Simulation summary

crystal & space group & case & method & remark & result \\
\hline
cyclo[CH(SiI2)CHCHCHCH]* → cyclo[CH(SiI)CHCHCHCH]* + I* on C54-type TiSi2(111) with Si termination & - & - & harmonic transition-state theory on optB88-vdW//rev-vdW-DF2 & the same calculation in rev-vdW-DF2 missed its lab check on barriers & log10 of the forward rate constant in s⁻¹ at 200 °C 11.3; log10 of the forward rate constant in s⁻¹ at 300 °C 11.5; log10 of the forward rate constant in s⁻¹ at 400 °C 11.6; log10 of the reverse rate coefficient in s⁻¹ per surface site at 300 °C, for unit coverages of the reacting species 10.6 \\
anatase titania & I41/amd & defect pair of H in an interstitial position and an Y-for-Ti substitution, charge 0, atom: Y with 6 O at 2.11 to 2.29 Å, part of the defect & PBEsol ΔSCF on r2SCAN geometries & such values missed their lab check, which had only other elements & Y 3d BE shift referenced to the yttrium-on-titanium defect with charge -1 0.34 eV \\
As-doped Ge (Fd-3m, 3.12 at.% substitutional As, 1.4×10²¹ cm⁻³) & - & neutral dopants in a periodic supercell, undoped r2SCAN lattice parameters, without SOC, CBM taken at L & TASK on r2SCAN geometries & not checked against measurements & Fermi energy referenced to the CBM (RBA, dopant-free host, same electron density) 0.564 eV; g(E_F) of the undoped host in the rigid-band model at equal electron concentration 6.5e+21 per eV per cm³ \\
tetragonal ZrO2:C (P42/nmc, C at 3.12% of cations) & - & fully relaxed, single Zr31CO64 SQS & HSE06 on r2SCAN+rVV10 geometries & not checked against measurements & calculated VBM–CBM gap (counting any defect levels) 5.6 eV \\
monoclinic Hf0.5Zr0.5O2, space group P21/c, with Ce substituted on 6.25% of the cation sublattice & - & fully relaxed, single Hf15Zr15Ce2O64 SQS & LDA & not checked against measurements & direction-averaged optical permittivity 5.29 \\
the gas-phase ion-pair formation e⁻ + SiF3(OEt) → SiF2(OEt)⁺ + F⁻ + e⁻ & - & - & B2GP-PLYP-D3(BJ)//ωB97X-D3(BJ) & not checked against measurements & thermochemical threshold at 0 K 11.28 eV \\
methyl-functionalized amorphous SiO2 (model of SiOCH) with 2.8 Si-CH3/nm² and 1.4 OH/nm² & - & reaction OH* + nPrCOOH → C4H7O2* + H2O (nPrCOOH = butanoic acid), A = 1.45 nm² per cell & optB88-vdW//r2SCAN+rVV10 & r2SCAN+rVV10 missed its lab check on barriers; one patch of a glass that a learned potential made; the slab may have a lower form & activation energy from the adsorbed state 0.87 eV; E_TS − E(separated reactants) -0.26 eV \\
amorphous In-Ga mixed oxide with a molar In-to-Ga ratio of 1:1 & - & In atom (bonded to 6 O; 3.97 Å from the defect) at an O vacancy holding one H (charge +1; as H on metal; the missing O was bonded to 2 In and 1 Ga; nearest metals In at 1.8 Å, In at 2.0 Å, Ga at 2.8 Å, In at 3.6 Å and Ga at 3.7 Å) & r²SCAN & not checked against measurements; a learned potential made the glass; includes a lasting rearrangement of the glass; without the cell's charged background, about 0.2 eV higher per unit of positive charge; with the core hole its sign may differ & initial-state chemical shift of the In 1s binding energy from its mean in the defect-free film -0.05 eV; initial-state ΔBE(In 1s) vs. the same atom without the defect -0.61 eV \\